formula & system & method & remark & result \\
\hline
one Au atom on free-standing monolayer h-BN with a four-atom hole (one N and its three neighbours) whose 6 rim atoms are replaced by O & - & r²SCAN+rVV10 & this method missed its lab check & E_TS − E_free atom for penetration through the sheet 0.62 eV; transition-state energy of through-layer migration, bulk gold as reference 4.43 eV; energy at the top of the pass-through path measured from the adatom state on the pristine monolayer 1.16 eV \\
CrB-type calcium monosilicide & - & r²SCAN + Boltzmann transport & this method missed its lab check & ρ_a(373 K), phonon-limited 52.4 μΩ·cm; ρ_ph along the b axis at 373 K 87.5 μΩ·cm; electron-phonon resistivity at 373 K along [001] 30.8 μΩ·cm; direction-averaged phonon-limited resistivity at 373 K 47.6 μΩ·cm \\
amorphous In-Zn oxide (In:Zn = 1:1) & Zn atom (neighbours O at 1.95, 1.97, 1.97 and 2.21 Å; H at 1.83 Å; nearest metal Zn at 2.83 Å; 1.83 Å from the defect) at interstitial H (charge 0; as H on metal; nearest metals Zn at 1.8 Å, Zn at 1.8 Å, In at 2.9 Å, In at 3.0 Å and Zn at 3.2 Å) & r2SCAN & a learned potential made the glass; the structure isn't a minimum in HSE06; the isotropic part lacks core polarization; this form is never the stable one in HSE06 & contact hyperfine coupling to the Zn-67 nucleus -40.4 MHz; principal value of A(⁶⁷Zn) with the smallest magnitude -25.7 MHz; principal ⁶⁷Zn hyperfine coupling constant of intermediate magnitude -43.8 MHz; principal ⁶⁷Zn hyperfine coupling constant of largest magnitude -51.7 MHz \\
clean (100) surface of TiN & reaction [C2H3O2]* + Ru(tmm)(CO)3 → [C2H3O2]Ru(tmm)(CO)2* + CO (Ru(tmm)(CO)3 = tricarbonyl(trimethylenemethane)ruthenium) at a full inhibitor layer of acetic acid (bound by AcOH → C2H3O2* + ½ H2; 5.6 per nm²), 1.78 nm² supercell & r²SCAN+rVV10 & not checked against measurements; from a constrained structure, not a true saddle & apparent activation energy relative to the separated reactants 3.58 eV; E_a from the adsorbed state 4.07 eV \\